DFT results

the 7-cation-layer free-standing (0001) slab of hexagonal wurtzite ZnO (P63mc) (2×2 periodicity, ion pairs adsorbed at 2 per 36 Å², OH⁻ on the positive side and H⁺ on the negative side) was studied in r²SCAN+rVV10 (remark: not checked against measurements), where its average metal–oxygen bond distance for O bonded to 3 cations at the negatively poled surface equals 1.89 Å, its average Bader charge of O bonded to 3 cations at the negative polar face equals -1.25 e, its average M–(μ_3-OH) bond length at the P− surface equals 2.05 Å and its mean Bader charge of μ_3-OH on the face at the negative end of the polarization equals -0.65 e.